First-principles data

tetragonal TiW2B4 (space group P4_2/mmc), (113) surface / DFT-r2SCAN / work function Φ 4.48 eV